First-principles data

1. monoclinic Pt2Zn3Zr2 (C2/m): r2SCAN meta-GGA zirconium electric field gradient (Vzz) -3.50 ×10²¹ V/m², (Vxx − Vyy)/Vzz at the Zr site 0.03, Zr NQCC (absolute value) 14.9 MHz, highest-frequency Zr NQR line 4.47 MHz
2. triclinic F12MnP2 (P-1): r²SCAN+U+rVV10 manganese electric field gradient (Vzz) 0.96 ×10²¹ V/m², (Vxx − Vyy)/Vzz at the Mn site 0.93, Mn NQCC (absolute value) 7.66 MHz, highest-frequency Mn NQR line 2.05 MHz, phosphorus electric field gradient (Vzz) 1.17 ×10²¹ V/m², (Vxx − Vyy)/Vzz at the P site 0.23
3. Pd4Pt5Sn4 (I4/m): r2SCAN meta-GGA palladium electric field gradient (Vzz) 3.61 ×10²¹ V/m², (Vxx − Vyy)/Vzz at the Pd site 0.44, Pd NQCC (absolute value) 57.6 MHz, highest-frequency Pd NQR line 16.7 MHz, tin electric field gradient (Vzz) -9.74 ×10²¹ V/m², (Vxx − Vyy)/Vzz at the Sn site 0.93
4. orthorhombic PaSe4Sr2 (Pbam): r²SCAN+rVV10 strontium electric field gradient (Vzz) 3.57 ×10²¹ V/m², (Vxx − Vyy)/Vzz at the Sr site 0.70, Sr NQCC (absolute value) 26.3 MHz, highest-frequency Sr NQR line 4.21 MHz